{"formula": "Al(N(CH3)2)2F adsorbed on Al-terminated D0₂₃-ZrAl3(110)", "xc": "rev-vdW-DF2", "adsorbate Al–F bond length [Å]": 1.85}